Calculated properties

Q: What does HSE06 give for In₃GaAs₂SbP (C2) (remark: doubtful: it includes the strain energy of another functional's geometry)?
A: The mixing enthalpy with respect to Pmm2 In₃GaAs₂Sb₂ and Pmm2 In₃GaAs₂P₂ is 7.057 meV per atom.